Calculated properties

crystal	space group	system	functional	remark	result
BaS3	Aea2	-1.2% uniaxial strain along [010]	PBEsol	-	lowest optical phonon at the zone centre (negative if imaginary) 45.74 cm⁻¹
CaLiSn	I4/mmm	-	PBEsol	-	lowest optical phonon at the zone centre (negative if imaginary) 59.89 cm⁻¹
Ba2CaAl	P4/mmm	-	MACE-MPA-0 (machine-learned potential)	-	lowest optical phonon at the zone centre (negative if imaginary) 57.69 cm⁻¹
SrMgO2	P4/mmm	-	MACE-MPA-0 (machine-learned potential)	-	lowest optical phonon at the zone centre (negative if imaginary) -226.0 cm⁻¹
TiOs2Sn	Fm-3m	-	SevenNet-l3i5 (machine-learned potential)	-	lowest optical phonon at the zone centre (negative if imaginary) 88.15 cm⁻¹
Sr4ZnO5	I4	-	MACE-MPA-0 (machine-learned potential)	-	lowest optical phonon at the zone centre (negative if imaginary) -99.71 cm⁻¹
VIr7	Fm-3m	-	PBEsol	-	lowest optical phonon at the zone centre (negative if imaginary) 86.49 cm⁻¹; electron-phonon coupling constant λ 0.392; electrons' mean free path at 300 K 8.283 nm
Cu2HfAs2	P-3m1	-	MACE-MPA-0 (machine-learned potential)	-	lowest optical phonon at the zone centre (negative if imaginary) 74.39 cm⁻¹
SiH3Br	Cmc21	at 4 GPa	MACE-MPA-0+D3(BJ) (machine-learned potential)	-	lowest optical phonon at the zone centre (negative if imaginary) 76.42 cm⁻¹
silica	P6322	ε_[0001] = +1.6%, uniaxial	PBEsol	-	lowest optical phonon at the zone centre (negative if imaginary) 29.83 cm⁻¹
In3Al3Sb2As4	P3m1	under biaxial strain of -2% in the (11-20) plane	r2SCAN	-	lowest optical phonon at the zone centre (negative if imaginary) 29.91 cm⁻¹
Ti4NiAg	P4/mmm	on the lattice of Ti4NiCu	EAM (force field)	doubtful: it relaxed to a cell whose proportions differ from the given one's by over 8%	lowest optical phonon at the zone centre (negative if imaginary) 114.8 cm⁻¹
BaLuCuSe3	Cmcm	-	PET-MAD-S 1.6 (machine-learned potential)	-	lowest optical phonon at the zone centre (negative if imaginary) 49.69 cm⁻¹
B8 barium oxide	-	under biaxial strain of -2% in the (10-10) plane	rigid-ion Morse (force field)	-	lowest optical phonon at the zone centre (negative if imaginary) 88.35 cm⁻¹
silicon carbide	P3m1	under biaxial strain of -1.5% in the (11-20) plane	HSE06	-	lowest optical phonon at the zone centre (negative if imaginary) 170.3 cm⁻¹
ordered Cd0.25Hg0.25Zn0.5Se	P-42m	-	MACE-MPA-0 (machine-learned potential)	-	lowest optical phonon at the zone centre (negative if imaginary) 29.67 cm⁻¹
CaAl2Te4	I422	-	rev-vdW-DF2	-	lowest optical phonon at the zone centre (negative if imaginary) 50.71 cm⁻¹
spinel MgTi2O4	-	(110)-plane biaxial strain: +3%, cell clamped out of plane	PET-OMat-S (machine-learned potential)	-	lowest optical phonon at the zone centre (negative if imaginary) 144.8 cm⁻¹
In4Co4BiSb3	P-43m	-	PET-OMat-S (machine-learned potential)	-	lowest optical phonon at the zone centre (negative if imaginary) 61.01 cm⁻¹
ordered CdS0.2Se0.6Te0.2	R3m	-	Stillinger-Weber (force field)	-	lowest optical phonon at the zone centre (negative if imaginary) 38.09 cm⁻¹
AlBAsSb	Pmm2	-	PBEsol	-	lowest optical phonon at the zone centre (negative if imaginary) 66.31 cm⁻¹; mean lattice thermal conductivity at 300 K 41.17 W/(m K); mean lattice thermal conductivity at 300 K with a single isotope of each element 42.30 W/(m K)
Cu2SiO3	Cmc21	under biaxial strain of -1.6% in the (100) plane	r2SCAN+D3(BJ)	-	lowest optical phonon at the zone centre (negative if imaginary) 53.13 cm⁻¹
SrCdSbH	P3m1	-	PBEsol	-	lowest optical phonon at the zone centre (negative if imaginary) 94.57 cm⁻¹
CsRbAu2O4	Amm2	at 1 GPa	r2SCAN	-	lowest optical phonon at the zone centre (negative if imaginary) 55.37 cm⁻¹